DFT results

formula	symmetry	theory	CIELAB lightness L*	a*	color parameter b*	colour coordinate C* (CIELAB)
rhombohedral InGa2Ge	No. 166	r²SCAN	93	-1	-3	3
PrAg2Ge2	I4/mmm	r²SCAN	74	-1	0.00	1
rhombohedral CuSc2SeS3	No. 166	r²SCAN	53	-2	-17	17
Ba2In3Ge	Cm	r²SCAN	77	0.00	-3	3
monoclinic Sc4Ni2GaGe4	No. 12	r²SCAN	76	0.00	3	3
orthorhombic SrMg2Pd	No. 63	r²SCAN	85	-1	13	13
Sc3Zr3RuBi2	P-62m	r²SCAN	74	4	1	4
monoclinic CaLaIrGe2	No. 12	r²SCAN	71	1	-2	2
Hf4RhAg	P4/mmm	r²SCAN	79	-3	4	5
InSb-IV	No. 63	r2SCAN+rVV10	88	-1	-1	2
rhombohedral SrPtSi2	No. 166	r²SCAN	68	-2	10	10
cubic Dy3InN	No. 221	r²SCAN	80	-1	6	6
hexagonal YRh3Ge2	No. 194	r²SCAN	75	0.00	3	3
orthorhombic Mn6FeRu	No. 65	r²SCAN	81	-2	2	3
hexagonal HfZrTi	No. 194	r²SCAN	81	-1	2	2
tetragonal Mo2Ni6Cu	No. 136	r²SCAN	84	-1	-2	2